HISS gives interstitial C next to interstitial O in 4H-SiC (space group P63mc) (net spin 1 μB at charge +1 and 0 μB at charge 0) (remark: other motions may carry the capture; such barriers missed their lab check, and real ones can be far lower) a Marcus barrier for electron capture in charge state +1 of 0.07 eV.